{"compound": "polar orthorhombic (Pca21) ZrO2 with N on 3.12% of the anion sites and compensating vacancies on 1.56% of the O sites", "system": "(001) film, +2% biaxial strain, Zr32O61N2 supercell, uniform polarization reversal via the tetragonal phase", "method": "DFT (LDA)", "remark": "not checked against measurements; the tetragonal structure is distorted", "energy barrier for polarization reversal [meV per formula unit]": 33.6, "energy offset of the reversed-polarization state from the starting state, without dopant migration [meV per formula unit]": 10.4, "½ΔP on switching, c-axis component [μC/cm2]": 46.1}
{"compound": "wurtzite AlN with Mg on 25% of the cation sites and Sn on 25% of the cation sites", "system": "stress-free, one quasi-random Al24Mg12Sn12N48 cell, lowest unconstrained path found for polarization reversal in 48 formula units", "method": "HSE06 on r²SCAN+rVV10 geometries", "remark": "not checked against measurements", "energy barrier for polarization reversal [meV per formula unit]": 77.1}
{"compound": "polar orthorhombic (Pca21) HfO2 with Y on 6.25% of the cation sites and compensating vacancies on 1.56% of the O sites", "system": "(001) film at -2% biaxial strain, one quasi-random Hf30Y2O63 cell, uniform polarization reversal through the tetragonal structure", "method": "DFT (r2SCAN)", "remark": "not checked against measurements", "energy barrier for polarization reversal [meV per formula unit]": 62.6, "energy offset of the reversed-polarization state from the starting state, without dopant migration [meV per formula unit]": 20.3, "½ΔP on switching, c-axis component [μC/cm2]": 53.2}
{"compound": "polar orthorhombic Hf0.5Zr0.5O2 (space group 29) with cation-site Be at 3.12% and compensating O vacancies on 1.56% of the O sublattice", "system": "(111) epitaxial film, biaxial strain of +2%, alloy modelled by one Zr16Hf15BeO63 SQS, spatially uniform switching by oxygen transit through the metal planes, via Pbcm", "method": "DFT (r2SCAN)", "remark": "not checked against measurements", "energy barrier for polarization reversal [meV per formula unit]": 169.1, "energy offset of the reversed-polarization state from the starting state, without dopant migration [meV per formula unit]": 2.2, "½ΔP on switching, c-axis component [μC/cm2]": 76.7}
{"compound": "Mg/Nb co-substituted Pca2₁ HfO2 (Mg on 3.12% of cation sites, Nb on 6.25% of cation sites)", "system": "no applied stress, one quasirandom Hf29Nb2MgO64 supercell, single-domain homogeneous reversal by way of the T phase (P4_2/nmc)", "method": "DFT (LDA)", "remark": "not checked against measurements", "energy barrier for polarization reversal [meV per formula unit]": 67.6, "energy offset of the reversed-polarization state from the starting state, without dopant migration [meV per formula unit]": -1.0, "½ΔP on switching, c-axis component [μC/cm2]": 57.0}
{"compound": "wurtzite AlN with Mg on 25% of the cation sites and Zr on 25% of the cation sites, with the dopants filling whole columns along c", "system": "stress-free, Al24Mg12Zr12N48 cell, lowest unconstrained path found for polarization reversal in 48 formula units", "method": "HSE06 on r²SCAN+rVV10 geometries", "remark": "not checked against measurements", "energy barrier for polarization reversal [meV per formula unit]": 48.4}
{"compound": "polar orthorhombic ZrO2 with Ce substituting for 6.25% of the cations", "system": "(001) layer, +3% biaxial strain, one quasi-random Zr30Ce2O64 structure, lowest polarization-inversion path found with no constraint on the path, 32 formula units", "method": "DFT (LDA)", "remark": "not checked against measurements; the path passes a structure below both polar states; its saddle is one of uniform reversal", "energy barrier for polarization reversal [meV per formula unit]": 11.6}
{"compound": "polar orthorhombic (Pca21) HfO2 with Ti on 12.5% of the cation sites", "system": "(111) film at -2% biaxial strain, one quasi-random Hf28Ti4O64 cell, uniform polarization reversal through the tetragonal structure", "method": "HSE06 on r²SCAN+rVV10 geometries", "remark": "not checked against measurements; the tetragonal structure is distorted", "energy barrier for polarization reversal [meV per formula unit]": 34.1}